Simulation summary

BEEF-vdW predicts that cubic double perovskite strontium aluminum tantalate (+2.4% strain along the [001] axis, no transverse cell relaxation) has a frequency of the lowest Γ-point optical mode (negative values denote imaginary frequencies) of -31.89 1/cm.
MACE-MPA-0+D3(BJ) (machine-learned potential) gives Sc3AlGeO8 (Cm) a frequency of the lowest Γ-point optical mode (negative values denote imaginary frequencies) of 97.65 1/cm.
GAM gives Cs4AuBr3 (Cmmm) a frequency of the lowest Γ-point optical mode (negative values denote imaginary frequencies) of 20.51 1/cm, a mean high-frequency relative permittivity of 2.729 and a static refractive index n(0) averaged over directions of 1.652.
PET-OMat-S (machine-learned potential) gives Sc2Co4BCSi2 (Amm2) a frequency of the lowest Γ-point optical mode (negative values denote imaginary frequencies) of 135.7 1/cm.
GFN1-xTB (tight binding) gives rock-salt InN (Fm-3m) (+1% uniaxial strain along [111]) a frequency of the lowest Γ-point optical mode (negative values denote imaginary frequencies) of 253.7 1/cm.
PET-OMat-S (machine-learned potential) predicts that CdZn3Se3Te (Pmm2) (+1.2% uniaxial deformation along [010]) has a frequency of the lowest Γ-point optical mode (negative values denote imaginary frequencies) of 46.04 1/cm.
SevenNet-l3i5 (machine-learned potential) predicts that TiCuIn (P63mc) (fixed HfCuIn cell) (remark: doubtful: it relaxed to a cell whose proportions differ from the given one's by over 8%) has a frequency of the lowest Γ-point optical mode (negative values denote imaginary frequencies) of 72.09 1/cm.
r2SCAN meta-GGA gives ScRhPt2 (P4/mmm) (-1% uniaxial deformation along [100]) a frequency of the lowest Γ-point optical mode (negative values denote imaginary frequencies) of 117.8 1/cm.
PET-MAD-S 1.6 (machine-learned potential) gives In2Ga2PAs3 (P3m1) a frequency of the lowest Γ-point optical mode (negative values denote imaginary frequencies) of 40.60 1/cm.
DFT (PBEsol) predicts that Co8N (Fm-3m) (sheared by +1.5% between the [001] and [110] axes) has a frequency of the lowest Γ-point optical mode (negative values denote imaginary frequencies) of 115.8 1/cm.
DFT (PBEsol) predicts that CaAlLaGa (F-43m) has a frequency of the lowest Γ-point optical mode (negative values denote imaginary frequencies) of 115.1 1/cm, an electron-phonon coupling parameter of 0.770 and an electron mean free path at 300 K of 3.067 nm.
MACE-MPA-0 (machine-learned potential) predicts that CaLaPdAu (F-43m) has a frequency of the lowest Γ-point optical mode (negative values denote imaginary frequencies) of 41.06 1/cm.